AlSc3In2N6 [Cm] was studied in TPSS (remark: doubtful: it includes the strain energy of another functional's geometry), where its E_form equals -1.07 eV atom⁻¹.

Within MACE-MPA-0 (machine-learned potential), a freestanding sheet of ZrSSe [Cm] (1 layer) (remark: doubtful: it includes the strain energy of another functional's geometry) is found to have an E_form of -1.43 eV atom⁻¹.

Au2SO4 [Fddd] was studied in r2SCAN+rVV10 (remark: doubtful: it includes the strain energy of another functional's geometry), where its E_form equals -0.69 eV atom⁻¹.

Within r2SCAN+rVV10, PtPdSr [Imma] (remark: doubtful: it includes the strain energy of another functional's geometry) is found to have an E_form of -0.81 eV atom⁻¹.